PW91 gives monoclinic HfO₂ (P2₁/c, monoclinic) (remark: doubtful: it includes the strain energy of another functional's geometry) an E − E_fluorite of -80.07 meV atom⁻¹.
DFT-LDA predicts that tetragonal ZrO₂ (remark: doubtful: it includes the strain energy of another functional's geometry) has an E − E_fluorite of -14.51 meV atom⁻¹.